Calculations on ZnCd$_{2}$SeTe$_{2}$ in P3m1 (+1.6% isotropic strain within the (10-10) plane) with DFT-PBE (remark: doubtful: it includes the strain energy of another functional's geometry) yield an energy difference ΔE with respect to the unstrained lattice of -3.099 meV/atom.
With DFT-r2SCAN, we obtain for NiNa$_{2}$O$_{2}$ in Immm (uniaxial strain ∥ [100]: +3%, transverse dimensions constant) an energy difference ΔE with respect to the unstrained lattice of 8.548 meV/atom and a tension-positive uniaxial stress of 7.387 GPa.
Calculations on PdSe$_{2}$ in Pa-3 ((111) in-plane biaxial strain of +1.6%, no out-of-plane cell relaxation) with PET-MAD-S 1.6 (machine-learned potential) yield an energy difference ΔE with respect to the unstrained lattice of 5.702 meV/atom and a mean in-plane stress σ$_{∥}$ (positive = tensile) of 2.702 GPa.
Calculations on Ge2BiGaTe5 in P3m1 (-3% biaxial strain in the (0001) plane) with DFT (LDA) yield an energy difference ΔE with respect to the unstrained lattice of 12.57 meV/atom and a mean in-plane stress σ$_{∥}$ (positive = tensile) of -2.527 GPa.
With bond-order (force field), we obtain for wurtzite GaAs in P6$_{3}$mc (sheared by +4.5% between the [11-20] and [1-100] axes) an energy difference ΔE with respect to the unstrained lattice of 5.889 meV/atom and a stress in shear of 1.841 GPa.
With GFN1-xTB (tight binding), we obtain for Al$_{4}$P$_{3}$As in Pm (-0.75% isotropic strain within the (100) plane) an energy difference ΔE with respect to the unstrained lattice of 0.982 meV/atom and a mean in-plane stress σ$_{∥}$ (positive = tensile) of -1.002 GPa.
Calculations on AuLi$_{2}$KO$_{2}$ in I4mm (+1% uniaxial deformation along [110]) with DFT-PBE yield an energy difference ΔE with respect to the unstrained lattice of 0.375 meV/atom and a tension-positive uniaxial stress of 0.797 GPa.
Calculations on Mo5CrN6 in C2/m (-1% biaxial strain in the (001) plane) with SevenNet-0 (machine-learned potential) yield an energy difference ΔE with respect to the unstrained lattice of 3.438 meV/atom and a mean in-plane stress σ$_{∥}$ (positive = tensile) of -5.674 GPa.
With r2SCAN+D3(BJ), we obtain for γ-Si$_{3}$N$_{4}$ (+1.5% isotropic strain within the (001) plane) an energy difference ΔE with respect to the unstrained lattice of 6.909 meV/atom and a mean in-plane stress σ$_{∥}$ (positive = tensile) of 8.955 GPa.
Calculations on Al$_{2}$GaSr$_{2}$Ge in Pmm2 (+0.75% isotropic strain within the (100) plane) with PET-OMat-S (machine-learned potential) yield an energy difference ΔE with respect to the unstrained lattice of 0.854 meV/atom and a mean in-plane stress σ$_{∥}$ (positive = tensile) of 0.692 GPa.
Calculations on TiSi$_{2}$O$_{6}$ in C222 (-2.4% isotropic strain within the (100) plane) with rigid-ion Morse (force field) yield an energy difference ΔE with respect to the unstrained lattice of 9.602 meV/atom and a mean in-plane stress σ$_{∥}$ (positive = tensile) of -4.100 GPa.
With DFT (LDA), we obtain for ZnCd$_{2}$Pt in P4/mmm (uniaxial strain ∥ [001]: +2%, transverse dimensions constant) (remark: doubtful) an energy difference ΔE with respect to the unstrained lattice of 2.980 meV/atom.
Calculations on Ni$_{4}$GeSi$_{3}$ in Pm (-2% isotropic strain within the (001) plane) with MACE-MPA-0 (machine-learned potential) yield an energy difference ΔE with respect to the unstrained lattice of 7.744 meV/atom and a mean in-plane stress σ$_{∥}$ (positive = tensile) of -5.110 GPa.
Calculations on Ga$_{3}$In$_{2}$As$_{5}$ in R3m (+1% isotropic strain within the (0001) plane) with DFT-PBE yield an energy difference ΔE with respect to the unstrained lattice of 1.793 meV/atom and a mean in-plane stress σ$_{∥}$ (positive = tensile) of 1.145 GPa.
Calculations on InGa2AlO6 in Cm (+1.5% biaxial strain in the (001) plane) with MACE-MPA-0 (machine-learned potential) yield an energy difference ΔE with respect to the unstrained lattice of 4.593 meV/atom and a mean in-plane stress σ$_{∥}$ (positive = tensile) of 4.181 GPa.
Calculations on NiCo$_{3}$Si$_{4}$ in R3 (-2% isotropic strain within the (0001) plane) with GFN1-xTB (tight binding) yield an energy difference ΔE with respect to the unstrained lattice of 6.865 meV/atom and a mean in-plane stress σ$_{∥}$ (positive = tensile) of -4.813 GPa.
With r2SCAN+D3(BJ), we obtain for MoW$_{2}$NbSe$_{8}$ in Pmm2 (+1.5% isotropic strain within the (010) plane) an energy difference ΔE with respect to the unstrained lattice of 6.297 meV/atom and a mean in-plane stress σ$_{∥}$ (positive = tensile) of 3.190 GPa.
With DFT-PBEsol, we obtain for AlGa$_{2}$As$_{2}$Sb in Imm2 (+2.25% uniaxial deformation along [100]) an energy difference ΔE with respect to the unstrained lattice of 3.651 meV/atom and a tension-positive uniaxial stress of 2.091 GPa.
With PET-OMat-S (machine-learned potential), we obtain for BiCuOTe in P4/nmm (-1% isotropic strain within the (001) plane) an energy difference ΔE with respect to the unstrained lattice of 1.705 meV/atom and a mean in-plane stress σ$_{∥}$ (positive = tensile) of -1.438 GPa.
Calculations on InPdLu in P-62m (-2% isotropic strain within the (0001) plane) with DFT-r2SCAN (remark: doubtful) yield an energy difference ΔE with respect to the unstrained lattice of 8.203 meV/atom.
Calculations on CrLaGe$_{3}$ in P6$_{3}$/mmc (-1% isotropic strain within the (0001) plane) with r2SCAN+rVV10 (remark: doubtful) yield an energy difference ΔE with respect to the unstrained lattice of 3.175 meV/atom and a mean in-plane stress σ$_{∥}$ (positive = tensile) of -2.630 GPa.
With MACE-MPA-0 (machine-learned potential), we obtain for ZnNi$_{4}$ in R-3m (-2.4% uniaxial deformation along [0001]) an energy difference ΔE with respect to the unstrained lattice of 5.995 meV/atom and a tension-positive uniaxial stress of -7.075 GPa.
With PET-MAD-S 1.6 (machine-learned potential), we obtain for VAg$_{3}$O$_{4}$ in C2/c (+1.5% isotropic strain within the (001) plane) an energy difference ΔE with respect to the unstrained lattice of 1.219 meV/atom and a mean in-plane stress σ$_{∥}$ (positive = tensile) of 0.835 GPa.
Calculations on Fe2O3 in R-3c (+0.5% uniaxial strain along [1-100]) with rigid-ion Morse (force field) yield an energy difference ΔE with respect to the unstrained lattice of 0.204 meV/atom and a tension-positive uniaxial stress of 1.397 GPa.
Calculations on In2O3 in P3121 (+1% biaxial strain in the (11-20) plane, other dimensions held) with DFT-PBEsol yield an energy difference ΔE with respect to the unstrained lattice of 2.275 meV/atom and a mean in-plane stress σ$_{∥}$ (positive = tensile) of 3.360 GPa.
Calculations on a sheet of Zr2SnPtSe8 (+1.6% uniaxial strain along a shortest lattice vector, other dimensions held) with PET-OMat-S (machine-learned potential) yield an energy difference ΔE with respect to the unstrained lattice of 1.481 meV/atom and an in-plane uniaxial stress (+ tensile, − compressive) of 0.723 N/m.
Calculations on Hf$_{3}$Ge$_{2}$ in P4/mbm (+3.6% uniaxial deformation along [110]) with PET-MAD-S 1.6 (machine-learned potential) yield an energy difference ΔE with respect to the unstrained lattice of 9.621 meV/atom and a tension-positive uniaxial stress of 4.685 GPa.
Calculations on Al$_{5}$N$_{2}$PAs$_{2}$ in R3m (-0.8% uniaxial deformation along [0001]) with DFT-PBE yield an energy difference ΔE with respect to the unstrained lattice of 0.590 meV/atom and a tension-positive uniaxial stress of -1.374 GPa.
Calculations on Ti$_{3}$SrBa$_{2}$O$_{9}$ in Pm (+1.6% isotropic strain within the (001) plane) with PET-MAD-S 1.6 (machine-learned potential) yield an energy difference ΔE with respect to the unstrained lattice of 3.886 meV/atom and a mean in-plane stress σ$_{∥}$ (positive = tensile) of 2.934 GPa.
With PET-OMat-S (machine-learned potential), we obtain for Al$_{5}$Cu$_{2}$Ni$_{3}$ in P4/mmm (+3% uniaxial deformation along [110]) an energy difference ΔE with respect to the unstrained lattice of 5.469 meV/atom and a tension-positive uniaxial stress of 4.697 GPa.
Calculations on Ru$_{3}$Mo$_{2}$ in R-3m (-2% isotropic strain within the (10-10) plane) with SevenNet-0 (machine-learned potential) yield an energy difference ΔE with respect to the unstrained lattice of 6.007 meV/atom and a mean in-plane stress σ$_{∥}$ (positive = tensile) of -4.917 GPa.
Calculations on a sheet of Nb2Se3Te (+2% biaxial strain in its plane) with CHGNet 0.3.0 (machine-learned potential) yield an energy difference ΔE with respect to the unstrained lattice of 5.857 meV/atom and a mean in-plane 2D stress (positive = tensile) of 1.262 N/m.